First-principles data

When Al5PAsSb3 (R3m) is calculated with DFT (r2SCAN), the volume per atom is 26.2 Å³/atom. When Co3Ge3Si (Cm, #8) is calculated with DFT-PBEsol, the volume per atom is 13.3 Å³/atom.